When the reaction 2 Ru(dmbd)(CO)3(g) + 3 SiH4(g) → Ru2Si3(s) + 4 CH3CCH(g) + 6 CO(g) + 8 H2(g) (dmbd: 2,3-dimethylbutadiene) is calculated with ωB97M(2) with measured sublimation enthalpies and rev-vdW-DF2's formation energy of the solid (remark: the same calculation in ωB97M-V missed its lab check), the reaction enthalpy at 298 K is 7.93 eV.
We ran CCSD(T) with measured sublimation enthalpies and rev-vdW-DF2's formation energy of the solid on the reaction 5 Al(C2H5)3(g) + TiCl4(g) → TiAl(s) + 4 Al(C2H5)2Cl(g) + 7/2 C2H4(g) + 7/2 C2H6(g) and found that its reaction enthalpy at 298 K is -1.22 eV.